First-principles data

At the transition-state theory on r2SCAN+rVV10 level, one NH3 molecule in a-SiO<sub>2</sub> (normal density, bond-switching model) (at the bottleneck of one simulation cell, within a ring of 7 Si and 7 O, centered 1.94 Å from the nearest atom of the unperturbed glass, shortest contact H···O 1.79 Å) (remark: not checked against measurements; the glass is a bond-switching model; may hold only below about 10^1 Pa; uncertain by an order of magnitude or more; a real film may be far more permeable) shows a common logarithm of that cell's permeation coefficient in mol/(m s Pa) for a dilute gas at 25 °C of -23.0.

At the transition-state theory on r2SCAN+rVV10 level, one NH3 molecule in Si<sub>42</sub>C<sub>10</sub>O<sub>64</sub> model of amorphous silicon oxycarbide containing 9 at.% carbon and no hydrogen (at the bottleneck of one simulation cell, within a ring of 9 Si and 9 O, centered 2.38 Å from the nearest atom of the unperturbed glass, shortest contact H···O 2.22 Å) (remark: not checked against measurements; the glass is a bond-switching model; may hold only below about 10^-3 Pa; for the intact gas, which may also react with the glass; uncertain by an order of magnitude or more; a real film may be far more permeable) shows a common logarithm of that cell's permeation coefficient in mol/(m s Pa) for a dilute gas at 25 °C of -20.8.

According to transition-state theory on r2SCAN+rVV10, one Kr atom in amorphous SiBCN network in which 8% of the atoms are hydrogen (simulation cell Si<sub>28</sub>B<sub>24</sub>N<sub>54</sub>C<sub>8</sub>H<sub>10</sub>) (at one cell's bottleneck, in a ring of 5 Si, 2 B, 2 C and 5 N atoms, centred 1.85 Å from the nearest atom of the undisturbed glass, closest contact Kr to B 2.52 Å) (remark: not checked against measurements; the glass is a bond-switching model; may hold only below about 10^5 Pa; uncertain by an order of magnitude or more; a real film may be far more permeable) has a common logarithm of that cell's permeation coefficient in mol/(m s Pa) for a dilute gas at 25 °C of -48.8.

At the transition-state theory on r2SCAN+rVV10 level, one Xe atom in organosilicate glass (SiCOH) with 25% of its bridges as Si-CH<sub>2</sub>-Si (Si<sub>32</sub>C<sub>16</sub>O<sub>48</sub>H<sub>32</sub> model) (at the bottleneck in one glass model, encircled by 8 Si, 1 C and 7 O atoms, centred 1.81 Å from the closest atom of the undistorted host, tightest contact 2.71 Å from guest Xe to host H) (remark: not checked against measurements; the glass is a bond-switching model; may hold only below about 10^4 Pa; uncertain by an order of magnitude or more; a real film may be far more permeable) shows a common logarithm of that cell's permeation coefficient in mol/(m s Pa) for a dilute gas at 25 °C of -34.6.

According to transition-state theory on r2SCAN+rVV10, one NH3 molecule in borophosphosilicate glass (BPSG) with 3 B and 2 P atoms per 14 Si atoms (Si<sub>28</sub>B<sub>6</sub>P<sub>4</sub>O<sub>75</sub> cell) (bottleneck ring of one model cell (8 Si, 1 B, 2 P, 11 O), center-to-nearest-atom distance 2.25 Å in the undisturbed glass, minimum contact distance 2.10 Å (H···O)) (remark: not checked against measurements; the glass is a bond-switching model; may hold only below about 10^-1 Pa; the barrier is only a lower bound for its path; a lower path may be missing; uncertain by an order of magnitude or more; a real film may be far more permeable) has a common logarithm of that cell's permeation coefficient in mol/(m s Pa) for a dilute gas at 25 °C of -17.3.

At the transition-state theory on r2SCAN+rVV10 level, one Cl2 molecule in organosilicate glass (SiCOH) with two methyl groups to three Si (modelled as Si27C18O45H54) (at one cell's bottleneck, centred 1.81 Å from the nearest atom of the undisturbed glass, closest contact Cl to H 2.61 Å) (remark: not checked against measurements; the glass is a bond-switching model; for the intact gas, which may also react with the glass; a lower path may be missing; the top is approximate, as no saddle converged; uncertain by an order of magnitude or more; a real film may be far more permeable) shows a common logarithm of that cell's permeation coefficient in mol/(m s Pa) for a dilute gas at 200 °C of -22.9 and a common logarithm of that cell's permeation coefficient in mol/(m s Pa) for a dilute gas at 400 °C of -20.6.

According to transition-state theory on r2SCAN+rVV10, one H2O molecule in Si<sub>2</sub>N<sub>2</sub>O glass (single-cell bottleneck, center-to-nearest-atom distance 1.94 Å in the pristine glass, closest approach 1.62 Å between H and O) (remark: not checked against measurements; a learned potential made the glass; may hold only below about 10^2 Pa; for the intact gas, which may also react with the glass; the gas reacts beyond the saddle; uncertain by an order of magnitude or more; a real film may be far more permeable) has a common logarithm of that cell's permeation coefficient in mol/(m s Pa) for a dilute gas at 25 °C of -56.7.

At the transition-state theory on r2SCAN+rVV10 level, one Kr atom in SiO<sub>2</sub> glass with six Si atoms per OH group (represented by Si<sub>36</sub>O<sub>75</sub>H<sub>6</sub>) (remark: not checked against measurements; the glass is a bond-switching model; may hold only below about 10^5 Pa; uncertain by an order of magnitude or more; a real film may be far more permeable) shows a log10 of the permeation coefficient in mol/(m·s·Pa) (low-pressure limit, 25 °C, median of 5 cells) of -37.3.

According to transition-state theory on r2SCAN+rVV10, one HF molecule in sp²-bonded a-BN (single-cell bottleneck, center-to-nearest-atom distance 1.84 Å in the pristine glass, closest approach 1.88 Å between H and N) (remark: not checked against measurements; the glass is a bond-switching model; may hold only below about 10^2 Pa; for the intact gas, which may also react with the glass; the gas reacts beyond the saddle; uncertain by an order of magnitude or more; a real film may be far more permeable) has a common logarithm of that cell's permeation coefficient in mol/(m s Pa) for a dilute gas at 25 °C of -53.7.

According to transition-state theory on PBE0-D3(BJ) on r2SCAN+rVV10 geometries, one Ar atom in amorphous SiOCN network in which 11% of the atoms are hydrogen (simulation cell Si<sub>40</sub>O<sub>40</sub>N<sub>18</sub>C<sub>10</sub>H<sub>14</sub>) (remark: not checked against measurements; the glass is a bond-switching model; uncertain by an order of magnitude or more; a real film may be far more permeable) has a log10 of the permeation coefficient in mol/(m·s·Pa) (low-pressure limit, 200 °C, median of 5 cells) of -25.0 and a log10 of the permeation coefficient in mol/(m·s·Pa) (low-pressure limit, 400 °C, median of 5 cells) of -21.8.

At the transition-state theory on r2SCAN+rVV10 level, one CH4 molecule in Si<sub>44</sub>N<sub>62</sub>H<sub>26</sub> model of a-SiN:H with 20% hydrogen content (remark: not checked against measurements; the glass is a bond-switching model; uncertain by an order of magnitude or more; a real film may be far more permeable) shows a log10 of the permeation coefficient in mol/(m·s·Pa) (low-pressure limit, 25 °C, median of 5 cells) of -82.2, a log10 of the permeation coefficient in mol/(m·s·Pa) (low-pressure limit, 200 °C, median of 5 cells) of -57.7 and a log10 of the permeation coefficient in mol/(m·s·Pa) (low-pressure limit, 400 °C, median of 5 cells) of -45.3.

According to transition-state theory on r2SCAN+rVV10, one H2O molecule in hydrogenated amorphous carbon with 36 atomic percent hydrogen (simulated as C<sub>96</sub>H<sub>54</sub>) (remark: not checked against measurements; the glass is a bond-switching model; for the intact gas, which may also react with the glass; uncertain by an order of magnitude or more; a real film may be far more permeable) has a log10 of the permeation coefficient in mol/(m·s·Pa) (low-pressure limit, 200 °C, median of 5 cells) of -25.9 and a log10 of the permeation coefficient in mol/(m·s·Pa) (low-pressure limit, 400 °C, median of 5 cells) of -22.6.

According to transition-state theory on rev-vdW-DF2 on r2SCAN+rVV10 geometries, one NO molecule in fluorosilicate glass (SiOF) with 7% F (modelled as Si36F8O68) (remark: not checked against measurements; the glass is a bond-switching model; the search can miss sites where the gas takes an electron or reacts; uncertain by an order of magnitude or more; a real film may be far more permeable; in some cells a lower path may be missing) has a log10 of the permeation coefficient in mol/(m·s·Pa) (low-pressure limit, 25 °C, median of 5 cells) of -23.2, a log10 of the permeation coefficient in mol/(m·s·Pa) (low-pressure limit, 200 °C, median of 5 cells) of -20.2, a log10 of the permeation coefficient in mol/(m·s·Pa) (low-pressure limit, 400 °C, median of 5 cells) of -18.6 and a log10 of the permeation coefficient in mol/(m·s·Pa) (low-pressure limit, 900 °C, median of 5 cells) of -16.9.

According to transition-state theory on r2SCAN+rVV10, one Ar atom in borosilicate glass with a 4:15 molar ratio of boron to silicon (model composition Si<sub>30</sub>B<sub>8</sub>O<sub>72</sub>) (at the migration bottleneck of one glass model, inside a ring with 7 Si, 1 B and 8 O members, centred 1.94 Å from the nearest atom before gas insertion, tightest contact 2.65 Å from guest Ar to host O) (remark: not checked against measurements; the glass is a bond-switching model; may hold only below about 10^5 Pa; uncertain by an order of magnitude or more; a real film may be far more permeable) has a common logarithm of that cell's permeation coefficient in mol/(m s Pa) for a dilute gas at 25 °C of -36.7.

According to transition-state theory on rev-vdW-DF2 on r2SCAN+rVV10 geometries, one H2 molecule in amorphous SiCN:H dielectric whose H atomic fraction is 21% (represented by Si<sub>46</sub>N<sub>32</sub>C<sub>26</sub>H<sub>28</sub>) (remark: not checked against measurements; the glass is a bond-switching model; for the intact gas, which may also react with the glass; uncertain by an order of magnitude or more; a real film may be far more permeable) has a log10 of the permeation coefficient in mol/(m·s·Pa) (low-pressure limit, 25 °C, median of 5 cells) of -30.8, a log10 of the permeation coefficient in mol/(m·s·Pa) (low-pressure limit, 200 °C, median of 5 cells) of -24.3 and a log10 of the permeation coefficient in mol/(m·s·Pa) (low-pressure limit, 400 °C, median of 5 cells) of -21.0.

At the transition-state theory on rev-vdW-DF2 on r2SCAN+rVV10 geometries level, one CH4 molecule in amorphous organosilicate dielectric (SiCOH) averaging 0.33 methyl groups per silicon atom (simulated as Si<sub>30</sub>C<sub>10</sub>O<sub>55</sub>H<sub>30</sub>) (remark: not checked against measurements; the glass is a bond-switching model; uncertain by an order of magnitude or more; a real film may be far more permeable; in some cells a lower path may be missing) shows a log10 of the permeation coefficient in mol/(m·s·Pa) (low-pressure limit, 25 °C, median of 5 cells) of -27.0, a log10 of the permeation coefficient in mol/(m·s·Pa) (low-pressure limit, 200 °C, median of 5 cells) of -22.4 and a log10 of the permeation coefficient in mol/(m·s·Pa) (low-pressure limit, 400 °C, median of 5 cells) of -19.9.

According to transition-state theory on r2SCAN+rVV10, one Ar atom in amorphous Al2SiO5 (remark: not checked against measurements; a learned potential made the glass; uncertain by an order of magnitude or more; a real film may be far more permeable) has a log10 of the permeation coefficient in mol/(m·s·Pa) (low-pressure limit, 25 °C, median of 5 cells) of -64.2, a log10 of the permeation coefficient in mol/(m·s·Pa) (low-pressure limit, 200 °C, median of 5 cells) of -45.8, a log10 of the permeation coefficient in mol/(m·s·Pa) (low-pressure limit, 400 °C, median of 5 cells) of -36.5 and a log10 of the permeation coefficient in mol/(m·s·Pa) (low-pressure limit, 900 °C, median of 5 cells) of -27.0.

According to transition-state theory on r2SCAN+rVV10, one Cl2 molecule in amorphous Si4O5N2 (at one cell's bottleneck, in a ring of 8 Si, 2 N and 6 O atoms, centred 1.82 Å from the nearest atom of the undisturbed glass, closest contact Cl to O 2.64 Å) (remark: not checked against measurements; a learned potential made the glass; for the intact gas, which may also react with the glass; uncertain by an order of magnitude or more; a real film may be far more permeable) has a common logarithm of that cell's permeation coefficient in mol/(m s Pa) for a dilute gas at 25 °C of -49.3, a common logarithm of that cell's permeation coefficient in mol/(m s Pa) for a dilute gas at 200 °C of -37.1, a common logarithm of that cell's permeation coefficient in mol/(m s Pa) for a dilute gas at 400 °C of -30.9 and a common logarithm of that cell's permeation coefficient in mol/(m s Pa) for a dilute gas at 900 °C of -24.4.

According to transition-state theory on r2SCAN+rVV10, one H2 molecule in amorphous SiCN:H dielectric whose H atomic fraction is 39% (represented by Si<sub>36</sub>N<sub>22</sub>C<sub>28</sub>H<sub>54</sub>) (remark: not checked against measurements; the glass is a bond-switching model; uncertain by an order of magnitude or more; a real film may be far more permeable; in some cells what the saddle joins is unconfirmed, or the top is approximate, as no saddle converged) has a log10 of the permeation coefficient in mol/(m·s·Pa) (low-pressure limit, 25 °C, median of 5 cells) of -16.1, a log10 of the permeation coefficient in mol/(m·s·Pa) (low-pressure limit, 200 °C, median of 5 cells) of -14.8 and a log10 of the permeation coefficient in mol/(m·s·Pa) (low-pressure limit, 400 °C, median of 5 cells) of -14.1.

According to transition-state theory on r2SCAN on r2SCAN+rVV10 geometries, one H2O molecule in InGaZnO<sub>4</sub> glass (remark: not checked against measurements; a learned potential made the glass; for the intact gas, which may also react with the glass; may be too low, as a cell with no path isn't counted; uncertain by an order of magnitude or more; a real film may be far more permeable; in some cells the gas reacts beyond the saddle) has a log10 of the permeability in mol/(m s Pa) (dilute gas, 25 °C, median from one cell) of -64.5, a log10 of the permeability in mol/(m s Pa) (dilute gas, 200 °C, median from one cell) of -46.6 and a log10 of the permeability in mol/(m s Pa) (dilute gas, 400 °C, median from one cell) of -37.6.

At the transition-state theory on r2SCAN+rVV10 level, one He atom in amorphous Ga2O3 (at one cell's bottleneck, in a ring of 4 Ga and 4 O atoms, centred 1.83 Å from the nearest atom of the undisturbed glass, closest contact He to O 2.00 Å) (remark: not checked against measurements; a learned potential made the glass; uncertain by an order of magnitude or more; a real film may be far more permeable) shows a common logarithm of that cell's permeation coefficient in mol/(m s Pa) for a dilute gas at 25 °C of -37.5, a common logarithm of that cell's permeation coefficient in mol/(m s Pa) for a dilute gas at 200 °C of -28.6 and a common logarithm of that cell's permeation coefficient in mol/(m s Pa) for a dilute gas at 400 °C of -24.2.

At the transition-state theory on r2SCAN+rVV10 level, one NH3 molecule in low-k organosilicate glass (SiCOH) with a 1:1 CH3:Si ratio (Si<sub>22</sub>C<sub>22</sub>O<sub>33</sub>H<sub>66</sub> supercell) (single-cell bottleneck, center-to-nearest-atom distance 1.79 Å in the pristine glass, closest gas–glass approach 2.21 Å between H and H) (remark: not checked against measurements; the glass is a bond-switching model; what the saddle joins is unconfirmed; the barrier is only a lower bound for its path; a lower path may be missing; uncertain by an order of magnitude or more; a real film may be far more permeable) shows a common logarithm of that cell's permeation coefficient in mol/(m s Pa) for a dilute gas at 25 °C of -15.5, a common logarithm of that cell's permeation coefficient in mol/(m s Pa) for a dilute gas at 200 °C of -15.1 and a common logarithm of that cell's permeation coefficient in mol/(m s Pa) for a dilute gas at 400 °C of -14.8.